ScZrNi4Al2 in P-6m2 was studied in r2SCAN+rVV10, where its formation energy from the elements equals -0.6 eV atom⁻¹.
Within PBEsol+D3, Na₂SrO₂ in P-3m1 is found to have a formation energy from the elements of -2.1 eV atom⁻¹.
Zr₃In in Pm-3n was studied in MS-PBEl, where its formation energy from the elements equals -0.3 eV atom⁻¹.
Cu₆SnSb in Fm-3m was studied in HSE06 (remark: doubtful: it includes the strain energy of another functional's geometry), where its formation energy from the elements equals 0.0 eV atom⁻¹.
TiV in Pm-3m was studied in r²SCAN (remark: not the ground state; doubtful), where its formation energy from the elements equals 0.2 eV atom⁻¹.
BeMgSn2Sb4 in I-42m was studied in PBEsol, where its formation energy from the elements equals 0.0 eV atom⁻¹.
Within BEEF-vdW, NaAuS₂ in P4/mbm is found to have a formation energy from the elements of -0.5 eV atom⁻¹.
ZrTiV₂Si₂ in P4mm was studied in PET-MAD-S 1.6 (machine-learned potential), where its formation energy from the elements equals -0.8 eV atom⁻¹.
Within vdW-DF3-opt1, Zn₂In in Cmcm is found to have a formation energy from the elements of 0.1 eV atom⁻¹.
Within GAM, InSbSe₂ in R-3m is found to have a formation energy from the elements of -0.2 eV atom⁻¹.
Al₅As₃Se₃ in Pmm2 was studied in LDA, where its formation energy from the elements equals -0.6 eV atom⁻¹.
Ti₄CuAl₃ in P4/mmm was studied in HSE06 (remark: doubtful: it includes the strain energy of another functional's geometry), where its formation energy from the elements equals -0.3 eV atom⁻¹.
Within optB86b-vdW, HfNbZn₆ in P4/mmm is found to have a formation energy from the elements of -0.2 eV atom⁻¹.
Nb₄Se₃S₅ in Cm was studied in r2SCAN+D3(BJ), where its formation energy from the elements equals -1.1 eV atom⁻¹.
LaInAl₂N₄ in I-4 was studied in PBEsol, where its formation energy from the elements equals -1.0 eV atom⁻¹.
Within r2SCAN+D3(BJ), NaLi₃Cl₂I₂ in C2 (remark: doubtful: it includes the strain energy of another functional's geometry) is found to have a formation energy from the elements of -1.8 eV atom⁻¹.
Mn₃Mo in Immm was studied in LDA (remark: doubtful: it includes the strain energy of another functional's geometry), where its formation energy from the elements equals 0.6 eV atom⁻¹.
Within PET-OMat-S (machine-learned potential), InSbS in P21/m is found to have a formation energy from the elements of -0.3 eV atom⁻¹.
Within PET-OMat-S (machine-learned potential), NaAlSe₂ in C2 is found to have a formation energy from the elements of -1.0 eV atom⁻¹.
HfAuCuAl in F-43m was studied in r²SCAN, where its formation energy from the elements equals -0.4 eV atom⁻¹.
Zr₂VB₄ in Immm was studied in optB88-vdW (remark: doubtful: it includes the strain energy of another functional's geometry), where its formation energy from the elements equals -0.7 eV atom⁻¹.
Ti₂TaGe₃ in P2/m was studied in r²SCAN, where its formation energy from the elements equals -0.3 eV atom⁻¹.
Hg₂GePbBi₄ in I-4 was studied in SCAN+rVV10 (remark: doubtful: it includes the strain energy of another functional's geometry), where its formation energy from the elements equals 0.2 eV atom⁻¹.
Within PBEsol, LaTi₂Si₂N in I4/mmm is found to have a formation energy from the elements of -0.7 eV atom⁻¹.